Simulation summary

| Formula | Space group | Case | Method | Remark | Result |
|---|---|---|---|---|---|
| underdense amorphous InGaZnO₄ of density 5.53 g/cm³ | - | O atom (neighbours Ga at 1.86 Å (which has 4 O), Ga at 1.88 Å (4 O), In at 2.13 Å (5 O)), quenched structure 4, no defects, broadening of 1 eV, energy axis shifted so the ZnO peak matches experiment | r²SCAN with a full core hole | such values missed their lab check; a learned potential made the glass | oxygen K-edge XAS onset (0.25 Mb cross-section threshold) 532.75 eV; centroid energy of the O K-edge absorption spectrum between 528 and 548 eV 538.31 eV; location of the 1st of 2 maxima in the O K-edge absorption cross-section 534.4 eV; O K-edge absorption peak energy (2nd of 2 peaks) 535.7 eV |
| otherwise H-covered Si(001)-2×1 | - | band of the umbrella of SnH3 bonded to Ge (one mode per cell) at the reacting site after the step SnH4(g) → SnH3* + H* (at the two atoms of one dimer (bare Ge and bare Ge)), 2.4 nm² cell | PBEsol | the product may have lower forms | vibrational frequency in the harmonic approximation 616 cm-1 |
| non-crystalline Si₃N₄ with surface concentrations [NH₂] = 4.3 nm⁻² and [NH] = 4.3 nm⁻² | - | etch step (*N)3SiF + HF(g) + NH3(g) → (*N)2SiF2 + *NH + NH3(g) (HF breaking the Si-N back bond, with NH3 as the proton's relay), at the Si atom initially bonded to one F (1.60 Å) and three N (1.73, 1.76, 1.78 Å), 1.73 Å bond cleaved, 1.16 nm² surface cell | r²SCAN+rVV10 | not checked against measurements; one patch of a glass that a learned potential made; one site of one small amorphous model; the surface is metastable, as it has a lower form | simultaneous adsorption energy of both reactant molecules (below zero when bound) -1.57 eV; overall reaction energy at the best site identified (reactants and products both separated) -2.08 eV |
| reaction 7/2 [Al(N(CH3)2)3]2(g) + TiF4(g) → Al3Ti(s) + 4 Al(N(CH3)2)2F(g) + 13 CH3NCH2(g) + 13/2 H2(g) | - | - | RPBE//rev-vdW-DF2 | this method missed its lab check, putting depositions too far uphill | electronic contribution to the reaction energy 16.98 eV; ΔG at 200 °C with each gas at 1 bar -0.27 eV; ΔG at 300 °C with each gas at 1 bar -3.34 eV; ΔG at 400 °C with each gas at 1 bar -6.41 eV |
| Ru(0001): cyclo[C(CHCH₃)CHCHCHCH]* → cyclo[C(CHCH₂)CHCHCHCH]* + H* | - | - | r²SCAN+rVV10//rev-vdW-DF2 | not checked against measurements | surface reaction energy ΔE, each adsorbate in its own cell -0.52 eV |
| cubic zirconium nitride | Fm3̄m, cubic | vacancy-mediated tin diffusion, N-site substitutional–vacancy pair, vacancy also on the N site | r2SCAN | not checked against measurements | solute–vacancy binding enthalpy at 0 K (positive when the pair is bound) 0.22 eV |
| HfZrO4 | Pc | S on O's site, an ordered alloy, in its lowest form at each charge | DD-r²SCAN | not checked against measurements | relaxation volume ΔV_rel of the 0 charge state 9.3 Å³; strain derivative of the formation energy in charge state 0 under tensile biaxial strain in the (001) plane -235 meV/%; slope of defect formation energy vs. axial tensile strain, uniaxial stress in the [100] direction, q = 0 -77 meV/% |
| the gas-phase dissociative ionization e⁻ + LaCp2 → LaCp + Cp⁺ + 2 e⁻ | - | - | PBE0-D3(BJ)//ωB97X-D3(BJ) | not checked against measurements; a ground state's spin is unsure | 0 K thermochemical limit for the reaction 12.42 eV |
| W self-diffusion along the Σ19 (116)[1-10] symmetric tilt grain boundary in bcc W | - | - | PBEsol | the same calculation in r2SCAN missed its lab check | W vacancy formation energy 1.23 eV; tungsten self-interstitial formation energy 0.36 eV |
| Cu(acac)2 adsorbed on Al-terminated θ-CuAl2(001) precovered with 5.5 CH3 per nm² | - | 1.83 nm² cell, acac: acetylacetonate | r²SCAN+rVV10//rev-vdW-DF2 | the same calculation in rev-vdW-DF2 missed its lab check on clean surfaces; a bond is so stretched that an adsorbate may be little more than its pieces; the layer rearranges into a higher form than its reference, and a lower one may exist; it may split as it lands | adsorption energy relative to that on the clean surface (positive = destabilized) 0.78 eV |
| O vacancy occupied by a single H atom in amorphous In-Ga-Zn-O (In:Ga:Zn = 5:1:3) | - | over 10 sampled electron-trap-capable sites, EC − EF = 0 eV | HSE06 (relaxed in HSE06) | a learned potential made the glass; not checked against measurements | fraction of sites where charge state +1 has the lowest formation energy 100 % |
| α-quartz SiO2(0001) with 9.7 geminal silanols per nm² | - | ordered monolayer of the silanetriol C11H24O3Si (O-H* + R-Si(OH)3 → O-Si(OH)2R* + H2O, R = undec-10-enyl) | BEEF-vdW on rev-vdW-DF2 geometries | this kind of calculation missed its lab check; the silanes aren't cross-linked; at one density or more, includes a rearrangement of the surface | packing density with the lower energy per molecule (3.25 vs. 4.87) 3.25 molecules/nm² |
| Σ25 (534)/[112̄] symmetric tilt boundary in a bcc Ta bicrystal | - | - | RPBE | the same calculation in r2SCAN missed its lab check | grain boundary energy 1.180 J/m2 |
| reactant-complex minimum on the gas-phase potential energy surface for the protolysis AlCl₃ + CH₃CH(CH₃)OH → Al(CH₃CH(CH₃)O)Cl₂ + HCl | - | singlet state | r²SCAN-D4//ωB97X-D3(BJ) | not checked against measurements | enthalpy at 298 K with respect to the infinitely separated reactants -143.4 kJ/mol |
| reaction H₂O + Si(OH)₃(SnH₃) → Si(OH)₄ + SnH₄ in aqueous solution | - | 1 M undissociated species in pure water, implicit solvent only | r²SCAN-D4/SMD//B3LYP-D4 | checked against only a few measurements | reaction Gibbs energy ΔrG at 25 °C -105.2 kJ/mol |
| amorphous SiCN:H dielectric whose H atomic fraction is 21% (represented by Si₄₆N₃₂C₂₆H₂₈) | - | reaction Si-N + H2O → Si-OH + H-N of one molecule with one Si-N bond, scission of a representative 1.79 Å bond, with 4 N around the attacked silicon and 3 Si around the leaving nitrogen, whose other bonds lie 115° and 124° from it | transition-state theory on r²SCAN+rVV10 | not checked against measurements; the glass is a bond-switching model; other bonds change too; this glass's gap and easiest reactions may be those of defects; includes the molecule's move from another atom, where it may react more easily; no tunnelling or back reaction | log10 rate coefficient (s⁻¹, molecule already at the bond, 400 °C) 2.9; log10 rate coefficient (s⁻¹, molecule already at the bond, 900 °C) 7.4 |
| Rh | Fm-3m | randomly placed Si atoms on Rh sites, 12.0 per 100 lattice sites | LDA on PBEsol geometries | - | density of states at the Fermi level 1.1 states/(eV atom) |
| InAl7N8 | Cm | Er on In's site, an ordered alloy | HSE06 | - | maximum stable charge state, q_max 1 e; lowest value of q among the stable charge states 0.00 e |
| aqueous cleavage of the Ge-H bond of GeH(GeH3)2-H (a cluster model of germanium) by water (helped by HF) | - | microsolvated by 3 additional H2O, c(etchant) = 1 mol/L, direct path without an adduct | ωB97M-V/SMD//B3LYP-D4 | this method missed its lab check; ωB97M-V's barriers for Ge and SiGe are far above those from measured etch rates | gas-phase electronic contribution to the activation free energy at 25 °C 135.0 kJ/mol; solvation part of ΔG_act (continuum model, T = 25 °C) -39.5 kJ/mol; vibrational zero-point term in the activation Gibbs energy at T = 25 °C 2.1 kJ/mol; thermal enthalpy component of the free energy barrier at 25 °C 0.9 kJ/mol; activation entropy term −TΔS‡ at 25 °C 53.9 kJ/mol |
| the reaction Ti(NH2)Cl3* → Ti(HCl)(NH)Cl2* on N/Ti-terminated TiN(100) | - | - | rev-vdW-DF2 | this method puts whole depositions too far uphill | surface reaction energy ΔE, each adsorbate in its own cell 2.42 eV |
| oxygen vacancy in amorphous indium–gallium–zinc oxide (In:Ga:Zn atomic ratio 2:1:2) | - | realization no. 6 of the 161-atom cell | HSE06 (relaxed in HSE06) + transition-state theory with r²SCAN prefactors | a learned potential made the glass; not checked against measurements; the highest saddle's energy is only estimated; corrected for the glass's own relaxation | log10 of the effective defect diffusivity in cm²/s at 300 °C, Fermi level at the conduction band minimum, including trapping at charge 0 -16.1; log10 of the effective defect diffusivity in cm²/s at 400 °C, Fermi level at the conduction band minimum, including trapping at charge 0 -14.0 |
| amorphous WO₃ with 4.1 × 10¹⁴ OH/cm² (model of W native oxide) | - | MoCl5 adsorbed on a full inhibitor layer of bis(dimethylamino)dimethylsilane (bound by SiMe2(NMe2)2 + 2 H* → SiC4H13N* + C2H7N; 2.0 per nm²), 1.46 nm² periodic slab, gas held at 10 Pa | transition-state theory on r²SCAN+rVV10 | not checked against measurements; one patch of a glass that a learned potential made; other bonds change too; with estimated vibrations | log10 of the fractional coverage of physisorbed or chemisorbed intact molecules in equilibrium with the gas at 400 °C, not counting reactions -8.4 |
| 4H-silicon carbide | - | carbon self-interstitial (Cᵢ), total magnetic moment 0 μB for q = +2 and 1 μB for q = +1 | DD-r²SCAN | such barriers missed their lab check, and real ones can be far lower | Marcus electron-capture barrier, q = +2 1.69 eV; classical hole capture barrier at charge +1 from the configuration coordinate diagram 0.15 eV; Marcus barrier for hole capture in charge state +1 0.14 eV |
| PtCp adsorbed on Si-terminated PtSi(011) (axes b < a < c) | - | - | rev-vdW-DF2 | - | sum of net atomic Bader charges over the adsorbate -1.36 e; ΔΦ upon adsorption (1 adsorbate per 1.58 nm²) -0.66 eV; upper end of the adsorbate's harmonic vibrational spectrum 3116 cm-1 |
| m-ZrO₂(1̄11) hydroxylated with 4.5 bridging OH nm⁻² | - | MoO2Cl2 adsorbed on a full inhibitor layer of acetic acid (bound by AcOH + OH* → C2H3O2* + H2O; 4.5 per nm²), less one molecule per cell,, 1.33 nm² of surface per supercell | r²SCAN+rVV10 | - | shortest distance from the molecule's O to the surface's Zr 2.52 Å; shortest distance from the molecule's Cl to the surface's Zr 2.67 Å; shortest distance from the molecule's Mo to the surface's O 1.96 Å; h(Mo) of the precursor above the uppermost heavy atom of the unperturbed layer -1.4 Å; net molecular charge in the adsorbed state (Bader partitioning) -0.29 e |
| alpha-alumina | - | interstitial ruthenium (Ruᵢ), charge -2, atom: Ru with 4 O at 2.03 to 2.62 Å and 5 Al at 2.18 to 2.62 Å, part of the defect | PBEsol ΔSCF on r²SCAN geometries | such values missed their lab check, which had only other elements | ΔEB(Ru 3d) relative to Ru_Al (q = -1) -3.25 eV |
| D513 Ni2Al3(11-20) roughened by 0.5 monolayer of its own atoms on random lattice sites | - | 2-sample average, 135 Å² lateral cell | r2SCAN | not checked against measurements | share of surface-reflected electrons that conserve k∥ 0.37; probability of electron reflection into another band 0.58 |
| Mo(110) with a terrace O density of 3.6 per nm² | - | etch step *MoO2 + *O → MoO3(g) (the Mo is an adatom, and takes O from the terrace), periodic surface cell, 1.12 nm² in area | r²SCAN+rVV10 | - | ZPE(TS) − ZPE(IS) -0.03 eV; ZPE correction to the reaction energy toward the non-interacting products -0.01 eV |
| wurtzite Al₀.₆₇Sc₀.₃₃N with Ca on 6.25% of the cation sites and compensating vacancies on 2.08% of the N sites | - | zero pressure, single Al₂₉Sc₁₆Ca₃N₄₇ SQS realization, uniform (no nucleation or domain walls) switching through the layered hexagonal structure | r2SCAN | the same calculation in r2SCAN+rVV10 missed its lab check; real films switch at far lower fields | intrinsic Ec from the steepest slope of the path (forward) 14.6 MV/cm; homogeneous-switching coercive field from the path's steepest slope, backward 10.5 MV/cm |
| Mo_Al in RuAl(100) (Al-terminated, top-plane site) | - | - | BEEF-vdW on rescaled rev-vdW-DF2 geometries | the same calculation in rev-vdW-DF2 missed its lab check on pure metals; magnetic, but relaxed without spin | substitution energy of Mo for Al relative to bulk Mo and bulk Al 2.14 eV; solute segregation energy (zero at the corresponding site 5.8 Å deep, negative where this site is more stable) 1.47 eV |
| gas-phase dissociative electron attachment e⁻ + AsH2(iPr) → AsH(iPr)⁻ + H | - | - | r²SCAN-D4//ωB97X-D3(BJ) | not checked against measurements | 0 K thermochemical limit for the reaction 2.04 eV |
| Gd,Sc-codoped polar orthorhombic (Pca2_1) ZrO₂ with Gd on 6.25% and Sc on 6.25% of the cation sites and compensating vacancies on 3.12% of the O sites | - | unstressed, a single quasi-random Zr₂₈Gd₂Sc₂O₆₂ supercell, uniform P reversal in which polar and spacer layers trade places | PBEsol | the same calculation in r2SCAN+rVV10 missed its lab check; a more distorted form of the stress-free polar phase is lower; real films switch at far lower fields | intrinsic Ec from the steepest slope of the path (forward) 5.2 MV/cm; homogeneous-switching coercive field from the path's steepest slope, backward 3.1 MV/cm |